DFT results

crystal & symmetry & system & functional & result \\
\hline
C11b Cr$_2$Al & - & Cr-site Lu, 1 out of 18 & DFT (PBEsol) & density of states within about 0.4 eV of the Fermi energy 0.793 states/eV per atom \\
YFe$_4$Ni$_8$ & #12 & - & r2SCAN meta-GGA & density of states within about 0.4 eV of the Fermi energy 0.788 states/eV per atom; spin polarization near the Fermi level -57.86 %; highest spin moment of any atom 2.900 Bohr magnetons \\